With r²SCAN, we obtain for O_i in the interface region of Al2O3 on As-terminated In0.5Ga0.5As(001) (3.1 Å into the In0.5Ga0.5As from interface 1, the upper As-terminated (001) face of In0.5Ga0.5As against Al2O3, bonded to 1 As + 1 Ga at charge 0, bonded to 1 Al + 1 Ga at charge -2) (remark: one site in one model; one charge is only metastable; its depth differs with its charge; the same calculation in HSE06 missed its lab check) a trap energy ET − EV for the 0/-2 transition, with respect to the In0.5Ga0.5As valence band of 0.36 eV.
Calculations on an As vacancy near the interface of pseudomorphic In0.5Ga0.5As on InP(001) (3.7 Å into the In0.5Ga0.5As from interface 1, at a site bonded to 2 Ga + 2 In) with HISS (remark: one site in one model; one charge is only metastable; the same calculation in HSE06 missed its lab check) yield a trap energy ET − EV for the +3/+1 transition, with respect to the In0.5Ga0.5As valence band of -0.06 eV, a trap energy ET − EV for the +2/+1 transition, with respect to the In0.5Ga0.5As valence band of -0.35 eV and a trap energy ET − EV for the +1/0 transition, with respect to the In0.5Ga0.5As valence band of 1.00 eV.